ordered CuInSe0.5S1.5 (C2); GW (G0W0 from HSE06); QP renormalization factor Z_VBM: 0.75; spectral weight of the quasiparticle peak at the CBM: 0.80
Cu2O2Sr (I4_1/amd); GW (G0W0 from r2SCAN); QP renormalization factor Z_VBM: 0.69; spectral weight of the quasiparticle peak at the CBM: 0.79